* YSc2Ga2N5 (Imm2): DFT-LDA heat of formation -1.32 eV/atom
* ZrSn4Ge3 (P3m1, No. 156): DFT-LDA heat of formation 0.22 eV/atom
* CdPb2Cl6 (P3m1, No. 156): rev-vdW-DF2 heat of formation -1.22 eV/atom
* NiCrO2 (P3m1, No. 156): DFT (PBE) heat of formation -0.95 eV/atom
* ordered CoAs0.5Sb0.5 (Cm, No. 8): PET-OMat-S (machine-learned potential) heat of formation -0.19 eV/atom
* TeSnO4 (Cmmm, No. 65): SevenNet-l3i5 (machine-learned potential) heat of formation -1.21 eV/atom
* MgZn5O6 (R3): DFT (PBEsol) heat of formation -1.66 eV/atom
* ZnCuMn6N2 (P4/mmm, No. 123): SevenNet-0 (machine-learned potential) heat of formation -0.19 eV/atom
* Ti2HfN3 (I4/mmm, No. 139): MACE-MPA-0 (machine-learned potential) heat of formation -1.78 eV/atom
* ordered Ge0.5Si0.5O2 (I41md, No. 109): BLYP (remark: doubtful: it includes the strain energy of another functional's geometry) heat of formation -1.95 eV/atom
* ordered GeS1.5Se0.5 (P3m1, No. 156): rev-vdW-DF2 heat of formation -0.27 eV/atom
* Ni3Co4Mn (P-4m2, No. 115): SCAN (remark: doubtful: it includes the strain energy of another functional's geometry) heat of formation -0.05 eV/atom
* PdPtGeSi (Pmn21, No. 31): r²SCAN+rVV10 (remark: doubtful: it includes the strain energy of another functional's geometry) heat of formation -0.55 eV/atom
* TaCuO3 (R-3c, No. 167): DFT (PBEsol) heat of formation -2.09 eV/atom
* Ti2ScKO6 (P4/mmm, No. 123): DFT (PBE) heat of formation -2.78 eV/atom
* Ca2MgF6 (Immm): DFT (PBEsol) heat of formation -3.75 eV/atom
* MnGa (Pm-3m, No. 221): RPBE (remark: not the ground state) heat of formation -0.04 eV/atom
* Ti3C2Si (P63/mmc, No. 194): DFT (r2SCAN) heat of formation -0.97 eV/atom
* Sc5GaN6 (P-6m2, No. 187): DFT (PBE) (remark: doubtful: it includes the strain energy of another functional's geometry) heat of formation -1.51 eV/atom
* Mo3Ti3C4Si2 (P3m1, No. 156): AM05 heat of formation -0.57 eV/atom
* ZrGeO4 (I-4m2): DFT (PBE) heat of formation -2.36 eV/atom
* Pd4GeSi3 (Pm): DFT (PBE) heat of formation -0.49 eV/atom
* NbLiO3 (C2/c, No. 15): DFT (r2SCAN) heat of formation -2.80 eV/atom; vs measured: NbLiO3 (R3c): formation enthalpy = -1338 kJ/mol, or -2.774 eV/atom
* Nb2Zr4C3N3 (P-3m1, No. 164), P-3m1 order with 17% unlike pairs: DFT (PBEsol) heat of formation -1.31 eV/atom
* Ta2HfZnO8 (P2, No. 3): DFT (PBE) heat of formation -2.80 eV/atom
* ScBi2BO6 (R3): DFT (PBEsol) (remark: doubtful: it includes the strain energy of another functional's geometry) heat of formation -2.10 eV/atom
* GeInSb3Te7 (P3m1, No. 156): PET-OMAD-S (machine-learned potential) (remark: doubtful: it includes the strain energy of another functional's geometry) heat of formation -0.15 eV/atom
* BiAg2PS4 (C2/m, No. 12): PBEsol+D3 (remark: doubtful: it includes the strain energy of another functional's geometry) heat of formation -0.24 eV/atom
* TaRuRhCo (Pmmm): DFT-LDA heat of formation -0.36 eV/atom
* SnSSe (P3m1, No. 156): PET-MAD-S 1.6+D3(BJ) (machine-learned potential) heat of formation -0.51 eV/atom
* Zr2PbSrO6 (P4/mmm, No. 123): PW91 (remark: doubtful: it includes the strain energy of another functional's geometry) heat of formation -2.95 eV/atom
* Al4PAs3 (Pmm2): DFT (r2SCAN) (remark: doubtful: it includes the strain energy of another functional's geometry) heat of formation -0.65 eV/atom